First-principles data

- wurtzite gallium(III) antimonide: PET-MAD-S 1.6+D3(BJ) (machine-learned potential) elastic constant C44 26.42 GPa, Poisson's ratio (Hill average) 0.246, Vickers hardness (empirical estimate) 4.772 GPa, longitudinal speed of sound in a polycrystal 4.096 km/s, transverse speed of sound in a polycrystal 2.377 km/s, elastic Debye temperature 257.3 K; vs experiment: GaSb (F-43m): longitudinal speed of sound 4.3 km/s, transverse speed of sound 2.52 km/s; GaSb (sphalerite, F-43m): Poisson's ratio 0.3, Knoop hardness 4.48 GPa (varies by 0.27 GPa with indenter orientation), Debye temperature 265.5 K (from elastic constants, from elastic moduli, at 0 K)
- Fe₂IrNi₂ intermetallic in R3̄m, no. 166: MACE-MPA-0 (machine-learned potential) (remark: not the ground state) elastic constant C44 64.07 GPa
- TiNbCo₄Al₂ intermetallic in P4̄m2, no. 115: PET-OMat-S (machine-learned potential) elastic constant C44 73.69 GPa
- MnRh intermetallic in Pm3̄m, no. 221: r2SCAN+rVV10 elastic constant C44 112.9 GPa, largest spin moment on one atom 3.706 μB, Poisson's ratio (Hill average) 0.293, longitudinal speed of sound in a polycrystal 5.749 km/s, transverse speed of sound in a polycrystal 3.109 km/s, elastic Debye temperature 431.4 K; vs experiment: MnRh (tetragonal CuAu (L1_0) type, P4/mmm): ordered moment 2.3 μB (for Mn, 77 K, neutron diffraction)
- Sn₃S₅Se in P3m1, no. 156: PET-MAD-S 1.6+D3(BJ) (machine-learned potential) elastic constant C44 10.59 GPa, Poisson's ratio (Hill average) 0.262
- ZrMoN₂ (zirconium molybdenum nitride) in R3̄m, no. 166: PET-OMat-S (machine-learned potential) elastic constant C44 185.7 GPa, Poisson's ratio (Hill average) 0.381, longitudinal speed of sound in a polycrystal 6.902 km/s, transverse speed of sound in a polycrystal 3.030 km/s, elastic Debye temperature 457.6 K
- AgLaOTe in P3m1, no. 156: SevenNet-l3i5+D3(BJ) (machine-learned potential) elastic constant C44 5.98 GPa, Poisson's ratio (Hill average) 0.420, longitudinal speed of sound in a polycrystal 3.382 km/s, transverse speed of sound in a polycrystal 1.254 km/s, elastic Debye temperature 144.2 K
- SnAlAsSe in P4/mmm: PET-OMat-S (machine-learned potential) elastic constant C44 27.34 GPa, Poisson's ratio (Hill average) 0.255, longitudinal speed of sound in a polycrystal 4.533 km/s, transverse speed of sound in a polycrystal 2.600 km/s, elastic Debye temperature 302.8 K
- ordered Sc₀.₅Ga₀.₅N in P4/mmm, no. 123: PET-OMAD-S (machine-learned potential) elastic constant C44 160.8 GPa
- InAlO₃ (indium aluminum oxide) in R3m, no. 160, with the lattice vectors of GaAlO₃: SevenNet-0 (machine-learned potential) elastic constant C44 109.9 GPa, Poisson's ratio (Hill average) 0.387, longitudinal speed of sound in a polycrystal 7.970 km/s, transverse speed of sound in a polycrystal 3.423 km/s, elastic Debye temperature 536.9 K
- Cd2HgS3 in P3m1: Stillinger-Weber (force field) elastic constant C44 32.01 GPa, Poisson's ratio (Hill average) 0.266, longitudinal speed of sound in a polycrystal 4.365 km/s, transverse speed of sound in a polycrystal 2.464 km/s, elastic Debye temperature 279.3 K
- TaSi₂C₃ in P3m1, no. 156: PET-OMat-S (machine-learned potential) elastic constant C44 72.64 GPa, Poisson's ratio (Hill average) 0.269, longitudinal speed of sound in a polycrystal 7.287 km/s, transverse speed of sound in a polycrystal 4.095 km/s, elastic Debye temperature 596.7 K
- Al₄NP₂As in R3m, no. 160: MACE-MPA-0 (machine-learned potential) elastic constant C44 34.83 GPa
- ScBi2BO6 in R3: PET-OMat-S (machine-learned potential) elastic constant C44 18.55 GPa, Poisson's ratio (Hill average) 0.309, longitudinal speed of sound in a polycrystal 4.062 km/s, transverse speed of sound in a polycrystal 2.137 km/s, elastic Debye temperature 292.1 K
- L12 Tl₃La in Pm3̄m, no. 221: PBE elastic constant C44 23.49 GPa, Poisson's ratio (Hill average) 0.307, longitudinal speed of sound in a polycrystal 2.577 km/s, transverse speed of sound in a polycrystal 1.361 km/s, elastic Debye temperature 146.8 K
- simple cubic germanium in Pm3̄m, no. 221: PBEsol elastic constant C44 12.25 GPa, Poisson's ratio (Hill average) 0.353, longitudinal speed of sound in a polycrystal 4.247 km/s, transverse speed of sound in a polycrystal 2.023 km/s, elastic Debye temperature 253.8 K; vs experiment: Ge (Fd-3m): Poisson's ratio 0.28, longitudinal speed of sound 5.4 km/s, transverse speed of sound 3.18 km/s (298 K, quasi-isotropic), Debye temperature 374 K (pure)
- In₂ScAlAs₄ (indium scandium aluminum arsenide) in P3m1, no. 156: PET-OMat-S (machine-learned potential) elastic constant C44 14.05 GPa
- LaIn₂N₃ (lanthanum indium nitride) in P3̄m1, no. 164, with the lattice vectors of LaSc₂N₃: PET-OMat-S (machine-learned potential) elastic constant C44 66.93 GPa
- In2AsSb in P3m1: PET-OMat-S+D3(BJ) (machine-learned potential) elastic constant C44 15.15 GPa, Poisson's ratio (Hill average) 0.325, Vickers hardness (empirical estimate) 2.709 GPa, longitudinal speed of sound in a polycrystal 3.525 km/s, transverse speed of sound in a polycrystal 1.795 km/s, elastic Debye temperature 189.1 K
- RuNiBi₂ intermetallic in P3̄m1, no. 164: MACE-MPA-0 (machine-learned potential) elastic constant C44 57.87 GPa, Poisson's ratio (Hill average) 0.334, longitudinal speed of sound in a polycrystal 3.491 km/s, transverse speed of sound in a polycrystal 1.743 km/s, elastic Debye temperature 213.9 K
- WMoN2 in P-3m1: MACE-MPA-0 (machine-learned potential) elastic constant C44 211.2 GPa
- SnGe3 in P-4m2: SevenNet-l3i5 (machine-learned potential) elastic constant C44 19.69 GPa, Poisson's ratio (Hill average) 0.349, Vickers hardness (empirical estimate) 2.821 GPa, longitudinal speed of sound in a polycrystal 3.896 km/s, transverse speed of sound in a polycrystal 1.876 km/s, elastic Debye temperature 211.1 K
- ZnHgSeTe in R3m, no. 160: Stillinger-Weber (force field) elastic constant C44 20.18 GPa, Poisson's ratio (Hill average) 0.329, longitudinal speed of sound in a polycrystal 3.414 km/s, transverse speed of sound in a polycrystal 1.725 km/s, elastic Debye temperature 189.2 K
- MgInAlO4 in R3m: MACE-MPA-0 (machine-learned potential) elastic constant C44 72.90 GPa, Poisson's ratio (Hill average) 0.311, longitudinal speed of sound in a polycrystal 7.163 km/s, transverse speed of sound in a polycrystal 3.752 km/s, elastic Debye temperature 553.0 K